Calculated properties

- SiO₂ in a low-density amorphous state, one Ar atom, most stable location in one simulation box, center-to-nearest-atom distance in undisturbed glass: 3.45 Å, shortest contact: Ar···O 3.46 Å: r2SCAN+rVV10 (remark: not checked against measurements; the glass is a bond-switching model) solution energy (relative to the free gas, negative if bound) -0.26 eV, ZPE correction to E_sol 0.00 eV
- cubic Al₃Sc (Pm3̄m), substitutional Nb on the Sc site (Nb_{Sc}), rich limits from the elemental reference phases or the onset of spontaneous vacancy formation, neglecting secondary compound phases: RPBE on r2SCAN geometries (remark: not checked against measurements) heat of solution of bulk niobium at the Al-rich limit -1.12 eV, heat of solution of bulk niobium at the Sc-rich limit 0.63 eV